Task: estimate the HSE06 ΔSCF on r²SCAN geometries result for the S-Sr pair (S<sub>O</sub>–Sr<sub>Hf</sub>) in baddeleyite-type hafnium(IV) oxide (charge -2, on the O site with 3 Hf at 2.04 to 2.14 Å, atom: Sr with 6 O at 2.28 to 2.51 Å and 1 S at 2.77 Å, part of the defect) (remark: such values missed their lab check, which had only other elements).
Answer: Sr 3d core-level binding energy shift relative to substitutional Sr on the Hf site in charge state -2 0.19 eV

Q: What does r²SCAN ΔSCF give for the N-Sr pair (N<sub>O</sub>–Sr<sub>Zr</sub>) in monoclinic zirconium(IV) oxide (charge +3, on the O site with 3 Zr at 2.05 to 2.16 Å, atom: Sr with 9 O at 2.20 to 3.12 Å and 1 N at 2.72 Å, part of the defect) (remark: such values missed their lab check, which had only other elements)?
A: The Sr 3d core-level binding energy shift relative to substitutional Sr on the Zr site in charge state -2 is 2.89 eV, the initial-state contribution to the Sr 3d core-level shift relative to substitutional Sr on the Zr site in charge state -2 is 2.88 eV and the final-state contribution to the Sr 3d core-level shift relative to Sr on the Zr site in charge state -2 is 0.01 eV.